DFT results

orthorhombic intermetallic Ca4Cu3Al (Pmm2, orthorhombic), platinum-for-copper substitution (PtCu) (site 1 of 3), 1 in 12 by PBEsol → substitutional energy -1.8 eV